Computed values

gaseous LuS, name: lutetium monosulfide by CCSD(T)//ωB97X-D3(BJ) (remark: not checked against measurements) -> vertical ionisation energy (VIE) 6.79 eV, adiabatic IE 6.84 eV, vertical EA 1.87 eV, adiabatic electron affinity (AEA) 1.98 eV, vertical photodetachment energy of the anion 1.97 eV
gaseous MnMe(CO), name: carbonyl(methyl)manganese by r²SCAN-D4//ωB97X-D3(BJ) (remark: not checked against measurements; a structure keeps a stray imaginary mode) -> vertical ionisation energy (VIE) 7.27 eV, adiabatic IE 6.81 eV, vertical EA 0.62 eV, adiabatic electron affinity (AEA) 0.66 eV
gaseous WCl5(AsH3), name: (arsine)pentachlorotungsten by ωB97M-V//ωB97X-D3(BJ) (remark: not checked against measurements; far from the other functionals) -> vertical ionisation energy (VIE) 8.56 eV, adiabatic IE 8.32 eV, vertical photodetachment energy of the anion 3.80 eV
gaseous SnOCl2, name: dichlorooxotin by ωB97M-V//ωB97X-D3(BJ) (remark: not checked against measurements) -> vertical ionisation energy (VIE) 10.24 eV, adiabatic IE 9.78 eV, vertical EA 1.63 eV, adiabatic electron affinity (AEA) 3.08 eV
gaseous MgMe, name: methylmagnesium by r²SCAN-D4//ωB97X-D3(BJ) (remark: not checked against measurements) -> vertical ionisation energy (VIE) 6.74 eV, adiabatic IE 6.73 eV, vertical EA 0.68 eV, adiabatic electron affinity (AEA) 0.74 eV, vertical photodetachment energy of the anion 0.72 eV
gaseous As(SH)3, name: tris(sulfanyl)arsine by PBE0-D3(BJ)//ωB97X-D3(BJ) (remark: not checked against measurements) -> vertical ionisation energy (VIE) 8.76 eV, adiabatic IE 8.61 eV, adiabatic electron affinity (AEA) 0.98 eV, vertical photodetachment energy of the anion 2.63 eV
gaseous ZrEtCl, name: chloro(ethyl)zirconium by PBE0-D3(BJ)//ωB97X-D3(BJ) (remark: not checked against measurements; a ground state's spin is unsure) -> vertical ionisation energy (VIE) 6.50 eV, adiabatic IE 6.35 eV, vertical EA 0.61 eV, adiabatic electron affinity (AEA) 0.68 eV
gaseous ZrOCl2, name: dichlorooxozirconium by r²SCAN-D4//ωB97X-D3(BJ) (remark: not checked against measurements) -> vertical ionisation energy (VIE) 10.79 eV, adiabatic IE 10.34 eV, vertical EA 1.93 eV, adiabatic electron affinity (AEA) 2.11 eV, vertical photodetachment energy of the anion 2.22 eV
gaseous Ta(NEtMe)2, name: bis(ethylmethylamido)tantalum by r²SCAN-D4//ωB97X-D3(BJ) (remark: not checked against measurements) -> vertical ionisation energy (VIE) 5.47 eV
gaseous AsH2(NCO), name: (isocyanato)arsine by r²SCAN-D4//ωB97X-D3(BJ) (remark: not checked against measurements) -> vertical ionisation energy (VIE) 9.83 eV, adiabatic IE 9.48 eV, adiabatic electron affinity (AEA) 0.78 eV, vertical photodetachment energy of the anion 2.54 eV
gaseous BH2(CF3), name: (trifluoromethyl)borane by CCSD(T)//ωB97X-D3(BJ) -> vertical ionisation energy (VIE) 13.17 eV, adiabatic IE 11.69 eV
gaseous WF5(NEt2), name: (diethylamido)pentafluorotungsten by B2GP-PLYP-D3(BJ)//ωB97X-D3(BJ) (remark: not checked against measurements) -> vertical ionisation energy (VIE) 10.03 eV, vertical EA 1.99 eV, adiabatic electron affinity (AEA) 2.41 eV, vertical photodetachment energy of the anion 2.74 eV
gaseous SeMe(SiH3), name: methyl(silyl)selenium by r²SCAN-D4//ωB97X-D3(BJ) (remark: not checked against measurements) -> vertical ionisation energy (VIE) 8.67 eV, adiabatic IE 8.46 eV, EA_ad (anion is a loosely bound fragment complex) 0.27 eV, VDE of the anionic complex of weakly interacting fragments 2.66 eV
gaseous WO(OH), name: hydroxooxotungsten by B2GP-PLYP-D3(BJ)//ωB97X-D3(BJ) (remark: not checked against measurements) -> vertical ionisation energy (VIE) 8.66 eV, adiabatic IE 7.95 eV, vertical EA 1.35 eV
gaseous Si(OMe)2(OiPr), name: isopropoxodimethoxosilicon by r²SCAN-D4//ωB97X-D3(BJ) (remark: not checked against measurements) -> vertical ionisation energy (VIE) 7.47 eV, adiabatic IE 6.03 eV, vertical EA 0.39 eV, adiabatic electron affinity (AEA) 1.26 eV, vertical photodetachment energy of the anion 2.11 eV
gaseous TiF4, name: titanium tetrafluoride by B2GP-PLYP-D3(BJ)//ωB97X-D3(BJ) -> vertical ionisation energy (VIE) 15.38 eV
gaseous GeMe3(NSi2H6), name: (disilylamino)trimethylgermane by ωB97M-V//ωB97X-D3(BJ) (remark: not checked against measurements) -> vertical ionisation energy (VIE) 8.99 eV, adiabatic IE 8.45 eV
gaseous SiCl2(OiPr), name: dichloro(isopropoxo)silicon by r²SCAN-D4//ωB97X-D3(BJ) (remark: not checked against measurements) -> vertical ionisation energy (VIE) 8.38 eV, adiabatic IE 7.15 eV, vertical EA 1.12 eV, adiabatic electron affinity (AEA) 2.33 eV, vertical photodetachment energy of the anion 3.27 eV
gaseous CF2BrI, name: bromodifluoroiodomethane by CCSD(T)//ωB97X-D3(BJ) -> vertical ionisation energy (VIE) 10.12 eV, adiabatic IE 9.97 eV
gaseous NiCl2(thf), name: dichloro(tetrahydrofuran)nickel by r²SCAN-D4//ωB97X-D3(BJ) (remark: not checked against measurements) -> vertical ionisation energy (VIE) 9.15 eV, vertical EA 1.70 eV, adiabatic electron affinity (AEA) 1.85 eV, vertical photodetachment energy of the anion 2.21 eV
gaseous WSCl2, name: dichlorosulfidotungsten by PBE0-D3(BJ)//ωB97X-D3(BJ) (remark: not checked against measurements; a ground state's spin is unsure) -> vertical ionisation energy (VIE) 8.56 eV, adiabatic IE 8.29 eV, vertical EA 1.86 eV, adiabatic electron affinity (AEA) 1.91 eV, vertical photodetachment energy of the anion 1.99 eV
gaseous PtCl(CO)2, name: dicarbonylchloroplatinum by r²SCAN-D4//ωB97X-D3(BJ) (remark: not checked against measurements) -> vertical ionisation energy (VIE) 8.77 eV, adiabatic IE 8.51 eV, vertical EA 2.24 eV, adiabatic electron affinity (AEA) 3.14 eV, vertical photodetachment energy of the anion 3.78 eV
gaseous Nb(O)Me2, name: dimethyloxoniobium by PBE0-D3(BJ)//ωB97X-D3(BJ) (remark: not checked against measurements) -> vertical ionisation energy (VIE) 7.59 eV, adiabatic IE 7.33 eV, vertical EA 0.67 eV
gaseous Hmmp, name: 1-methoxy-2-methyl-2-propanol by r²SCAN-D4//ωB97X-D3(BJ) (remark: this method's mean absolute error is over its lab check's limit) -> vertical ionisation energy (VIE) 9.25 eV
gaseous C2Cl4, name: tetrachloroethylene by r²SCAN-D4//ωB97X-D3(BJ) (remark: this method's mean absolute error is over its lab check's limit) -> vertical ionisation energy (VIE) 9.06 eV, adiabatic electron affinity (AEA) 0.84 eV
gaseous Ge(allyl)Me3, name: (allyl)trimethylgermane by r²SCAN-D4//ωB97X-D3(BJ) (remark: not checked against measurements) -> vertical ionisation energy (VIE) 8.42 eV, adiabatic IE 7.70 eV
gaseous RuBr(CO)3, name: bromotricarbonylruthenium by PBE0-D3(BJ)//ωB97X-D3(BJ) (remark: not checked against measurements) -> vertical ionisation energy (VIE) 8.92 eV, adiabatic IE 7.97 eV, vertical EA 2.47 eV, adiabatic electron affinity (AEA) 2.80 eV, vertical photodetachment energy of the anion 3.56 eV
gaseous Ni(CO)3(N2), name: tricarbonyl(dinitrogen)nickel by r²SCAN-D4//ωB97X-D3(BJ) (remark: not checked against measurements; the double hybrid and the other functionals disagree) -> vertical ionisation energy (VIE) 8.78 eV, adiabatic IE 8.60 eV
gaseous GaH2Me, name: dihydrido(methyl)gallium by B2GP-PLYP-D3(BJ)//ωB97X-D3(BJ) -> vertical ionisation energy (VIE) 10.38 eV
gaseous B(OH), name: hydroxoboron by PBE0-D3(BJ)//ωB97X-D3(BJ) (remark: not checked against measurements) -> vertical ionisation energy (VIE) 9.73 eV, adiabatic IE 9.49 eV
gaseous CoF(CO), name: carbonylfluorocobalt by r²SCAN-D4//ωB97X-D3(BJ) (remark: not checked against measurements) -> vertical ionisation energy (VIE) 9.68 eV, adiabatic IE 9.33 eV, adiabatic electron affinity (AEA) 1.76 eV
gaseous Sn(O)Me2, name: dimethyloxotin by PBE0-D3(BJ)//ωB97X-D3(BJ) (remark: not checked against measurements) -> vertical ionisation energy (VIE) 8.39 eV, adiabatic electron affinity (AEA) 1.25 eV, vertical photodetachment energy of the anion 2.01 eV